ordered Hf0.4Ti0.6N (space group C2/m, #12), Zr substituting for Hf (Zr_{Hf}), x_Zr = 25% | PBEsol | electronic density of states near the Fermi level (within about 0.4 eV) 0.376 states/eV per atom
TiSiN2O (space group Cc), (010) surface, 11.6 Å film | PBEsol | E_vac − E_CBM 3.35 eV
YIrCoSi2 (space group I-4m2), neutral Y-on-Co antisite, 25-atom cell, from the pure elements | PBE | defect formation energy 2.73 eV
PtCu4(10-11) slab (space group R-3m, #166), film thickness 9.1 Å | PBEsol | surface energy γ 1.91 J/m^2
CdSnAs2(11-20) slab (space group R-3m, #166), film thickness 8.0 Å | PBEsol | electron work function 4.68 eV
Sn2PtSe6 (space group P-3m1, #164), Al substituting for Sn (Al_{Sn}), 1 in every 8 substituted | PBE (remark: doubtful) | total magnetic moment per cell 0.000 μB | max. atomic spin moment m_s 0.000 μB
ordered GeSe0.5S0.5, 2D sheet | WC | E_vac − E_CBM 3.48 eV
ordered MoTe0.75S1.25 (space group Cm, #8) | r²SCAN+D3(BJ) | unit-cell parameter a 26.99 Å | cell parameter along the b axis 3.299 Å | cell parameter along the c axis 5.663 Å | interaxial angle β in the conventional cell 99.20 °